Calculated properties

Bi3PtNi in P2_1/m, no. 11, -0.75% uniaxial deformation along [001] by HSE12s -> computed band gap E_g 0.00 eV
CuGdMg2 in I4/mmm, no. 139 by MACE-MPA-0 (machine-learned potential) -> Hill shear modulus 14.14 GPa, Young's modulus (Voigt–Reuss–Hill average) 38.62 GPa, ω_max(Γ) of the simulation cell 234.8 cm^-1, Poisson's ratio (Hill) 0.366, polycrystalline longitudinal elastic wave velocity v_l 3.580 km s⁻¹, shear sound speed (polycrystalline) 1.647 km s⁻¹
LiRu5Hf4 in P4/mmm, no. 123, constrained to the Hf4Ru5Zn lattice by MACE-MPA-0 (machine-learned potential) -> Hill shear modulus 78.61 GPa, Young's modulus (Voigt–Reuss–Hill average) 200.8 GPa, c11 305.4 GPa, c12 91.53 GPa, c13 70.41 GPa, c33 278.0 GPa
Pb2BiScBa2O9 in Cmmm, no. 65, constrained to the Ba2ScBiTi2O9 lattice by DFT-PBEsol (remark: doubtful) -> harmonic mean of the directional hole effective masses 0.818 m_0
C26H26S2 in P-1, no. 2, under an applied pressure of 1 GPa by HSE06+D3(BJ) -> computed band gap E_g 3.06 eV
InAl4NAs4 in Imm2, on the lattice of GaAl4NAs4 by DFT-HSE06 -> computed band gap E_g 1.12 eV
C7H4F2Se in P2_1/m, no. 11 by HSE06+D3 -> shortest center-to-vertex distance in the Se coordination polyhedron 1.815 Å, first-shell Se bond distance (max.) 1.815 Å
PbSrTeO6 in P312, no. 149 by DFT-r2SCAN -> enthalpy of formation -1.70 eV atom⁻¹
Mg2NaCsP2 in P4mm, no. 99 by PBEsol+SOC -> harmonic mean of the directional hole effective masses 0.709 m_0
ordered Ge0.5Si0.5O2 in Fdd2, no. 43, -1.5% uniaxial deformation along [001] by DFT-r2SCAN -> mean atomic volume 15.0 Å^3/atom
PdTe2O6F2 in P-3 by r²SCAN+rVV10 -> computed band gap E_g 0.00 eV
ZrHfMg2N4 in P2/m, no. 10 by PET-MAD-S 1.6 (machine-learned potential) -> enthalpy of formation -1.68 eV atom⁻¹
BaSrW2O8 in I-4 by GAM (remark: doubtful) -> electron effective mass m* 2.35 m_0
BeP2 in P21/c, at 2.5 GPa by DFT-r2SCAN -> harmonic mean of the directional hole effective masses 0.415 m_0
ordered Sn0.75Ge0.25Te in P2/c, no. 13, -3% uniaxial deformation along [001] by DFT-PBEsol -> computed band gap E_g 0.00 eV
SnInTa4C2 in P-6m2, no. 187 by DFT-HSE06 -> B_0 191 GPa
Pt2Mg4YSr in Amm2, no. 38 by DFT-PBEsol -> enthalpy of formation -0.61 eV atom⁻¹
PdCo2Se4 in P1, no. 1, ordered Cm structure by DFT-r2SCAN -> mean atomic volume 17.3 Å^3/atom
Be4NaAs3 in P4/mmm, no. 123 by DFT-r2SCAN -> mean atomic volume 16.4 Å^3/atom
MgZn5Se2Te4 in P3m1, +1.5% uniaxial strain along [1-100] by DFT-PBEsol -> energy relative to the unstrained structure 1.038 meV atom⁻¹, longitudinal stress in uniaxial tension (+) or compression (−) 0.897 GPa
NpMn2Si2 in I4/mmm by DFT-r2SCAN (remark: doubtful) -> mean atomic volume 16.2 Å^3/atom
Bi2SrO6 in P-31m, no. 162 by G0W0+BSE -> binding energy of the lowest Q = 0 exciton 0.619 eV, lowest dipole-allowed exciton energy 2.660 eV, strong-absorption onset (α = 10 μm⁻¹) 2.566 eV
GdTlS2 in R-3m by MS-B86bl -> maximum atom-resolved spin moment 6.825 Bohr magnetons
N-niobium pentoxide in C2/m, no. 12, (100)-plane biaxial strain: -1.5% by HISS -> electron effective mass m* 0.68 m_0 [lab value: Nb2O5 (α): electron mass 4 m_e (oxygen-deficient, n-type, Seebeck effect)]